Computed values

Within r2SCAN, Co at the coincidence interface of Ru(0001) with N-terminated TiN(111) (one solute atom per 1.01 nm², matched at 16:13 surface cells, rotated by 13.9°, TiN strained by 0.3% and 0.3%) (remark: not checked against measurements; an idealized interface, with no sites tried inside the TiN) is found to have a free-surface segregation energy in ruthenium, solute on the Ru fracture surface, referenced to a bulk substitutional site (negative if bound) of -0.39 eV.

Within r2SCAN-D4//ωB97X-D3(BJ), the product-side complex on the gas-phase ligand-exchange pathway from TiCl4 + AlI3 to TiCl3I + AlClI2 (singlet) (remark: not checked against measurements) is found to have a ΔH_298 with respect to the isolated reactants of -49.4 kJ/mol.

The Si_{Te} defect in rhombohedral germanium telluride was studied in r2SCAN+rVV10, where its QTAIM charge of the Si atom with the defect in the -2 charge state equals -0.23 e.

CHCHCHCHCHC adsorbed on N/Ti-terminated TiN(100) was studied in rev-vdW-DF2, where its nearest-neighbour C_ads–N_surf distance equals 1.40 angstrom, its nearest-neighbour C_ads–Ti_surf distance equals 2.09 angstrom, its nearest-neighbour H_ads–Ti_surf distance equals 2.14 angstrom and its longest C–C bond in the adsorbed species equals 1.44 angstrom.

Within PBEsol, antipolar o-ZrO2 (Pbca) with 12.5% of cation sites occupied by Y and 12.5% by Ta (stress-free, one quasi-random Zr24Y4Ta4O64 cell) (remark: not checked against measurements) is found to have a relative energy with respect to the ferroelectric Pca2_1 phase of -9.8 meV per formula unit.

Shear displacement by [0001] across the (10-10) plane in indium phosphide (P6_3mc) (between atomic planes 2.41 Å apart) was studied in LDA on r2SCAN geometries (remark: not checked against measurements; the true top may lie between two points), where its unstable stacking-fault energy, relaxed only along the normal equals 1390 mJ/m².

The reaction O-H* + HfCl4 → O-HfCl3* + HCl at a full inhibitor layer of (dimethylamino)trimethylsilane (bound by SiMe3(NMe2) + H* → SiC3H9* + C2H7N; 3.4 per nm²), less one molecule per cell, on amorphous InGaZnO4 with 6.9 OH per 100 Å² of surface (1.16 nm² cell) was studied in rev-vdW-DF2//r2SCAN+rVV10 (remark: not checked against measurements; one patch of a glass that a learned potential made; the slab has a lower form), where its net reaction energy with reactants and products at infinite separation equals -0.03 eV.

Within transition-state theory on r2SCAN+rVV10, the reaction MoCl5 → MoCl4* + Cl* at a full inhibitor layer of butylphosphonic acid (bound by BuPO3H2 → PC4H10O3* + ½ H2; 5.4 per nm²) on bare tungsten(110) (1.48 nm² cell, gas at 10 Pa) (remark: not checked against measurements; a product has no bond to the surface, and might desorb; an unconfirmed saddle; each molecule is taken to wait as the bound ion; other bonds change too; with estimated vibrations) is found to have a log10 of the reverse rate constant in s⁻¹ at 400 °C of 7.7.

the N_O defect in a-In-Ga-O (In/Ga = 1/1) (at an O site originally bonded to Ga at 1.88 Å, Ga at 1.90 Å, In at 2.18 Å) was studied in HSE06 (relaxed in HSE06) (remark: a learned potential made the glass; not checked against measurements, and a related check on crystals missed; one site in one model; may include the glass's own relaxation), where its (+/0) charge transition level below the CBM equals 0.30 eV, its (0/-) charge transition level below the CBM equals 1.13 eV, its (+/-) charge transition level above the VBM equals 1.94 eV, its (+/0) charge transition level above the VBM equals 2.35 eV and its (0/-) charge transition level above the VBM equals 1.52 eV.

Al_Hf in TiN(111)/o-Hf0.5Zr0.5O2/TiN(111) (O excess of 5.6 nm⁻²) (3.1 Å from the electrode's outer plane at interface 1, in the orthorhombic Hf0.5Zr0.5O2, at a site bonded to 7 O, 6.3×10¹³ per cm²) was studied in PBEsol (remark: one site in one model; not checked against measurements), where its E_f at the electrode Fermi level, relative to fcc Al and hcp Hf equals 1.06 eV.

Within HSE06 on r2SCAN+rVV10 geometries, polar orthorhombic (Pca21) ZrO2 with Sn on 18.8% of the cation sites (stress-free, one quasi-random Zr26Sn6O64 cell) (remark: not checked against measurements) is found to have a calculated VBM–CBM gap (counting any defect levels) of 5.14 eV.

Within HSE06-D3(BJ)//r2SCAN+rVV10 with a ωB97M-V cluster correction, the etch step Cl(g) → Cl (on its neighbour Si), with the surface's Ge-Si parted (the first reaction of Cl• near the Ge-Si dimer bond of (*Si)2(*SiCl)GeCl) on Si0.5Ge0.5(100)-(2×1) with one Cl per dimer atom (at a site where one Si atom starts bonded to Cl at 2.04, Ge at 2.38, Ge at 2.39, Ge at 2.46 Å, 1.22 nm² cell) (remark: not checked against measurements; one random arrangement of the alloy; without the halogen atom's spin-orbit coupling) is found to have a reactant adsorption energy before reaction (negative means binding) of -0.19 eV.